First-principles data

We ran HSE06 on r2SCAN+rVV10 geometries on Zn/Zr co-substituted AlN in the layered hexagonal phase, kept flat, with cation-site fractions of 16.7% and 16.7%, respectively (in-plane cell vectors of the wurtzite phase's (0001) plane scaled by -2% biaxial strain, one special quasi-random Al₃₂Zn₈Zr₈N₄₈ cell) (remark: not checked against measurements) and found that its energy relative to the wurtzite film is 441.2 meV per formula unit.
We ran r2SCAN+rVV10 on Lu-doped layered hexagonal GaN (33.3% of cation sites, layers held flat) (in-plane cell vectors of the wurtzite phase's (0001) plane scaled by +3% biaxial strain, one special quasi-random Ga₃₂Lu₁₆N₄₈ cell) (remark: not checked against measurements) and found that its energy relative to the wurtzite film is 210.8 meV per formula unit.